First-principles data

Task: estimate the hybrid DFT (HSE06) result for O2 as a molecular interstitial in a low-density model of amorphous InGaZnO4 at 4.75 g/cm³ (void-adjacent site whose q = 0 configuration is triplet O2 with neither O metal-bound) (remark: a learned potential made the glass; not checked against measurements, and a related check on crystals missed; one site in one model; includes a lasting rearrangement of the glass).
Answer: (0/-2) level's depth below the conduction band minimum 0.20 eV and (-1/-2) level's depth below the conduction band minimum 0.03 eV

Q: What does DFT (PBEsol) give for the band of the C-N stretch of N bonded to C and Mo (mixed with the skeletal bend at C bonded to three C and N; Mo-N stretch of N bonded to C and Mo; one mode per cell) at the reacting site after the step O-H* + Mo(NtBu)2(NMe2)2 → O-Mo(NtBu)2(NMe2)* + HNMe2 on α-cristobalite SiO2(101) surface with 4.9 single silanol groups per nm² (1.6 nm² supercell) (remark: the product may have lower forms)?
A: The mean bond distance of the stretching bonds is 1.442 Å.